We ran r²SCAN+rVV10 on PbI2 (R-3m) and found that its exfoliation energy per unit area is 11.3 meV/Å^2, its per-atom exfoliation energy is 68 meV per atom and its ionization potential of the 2D sheet is 6.62 eV.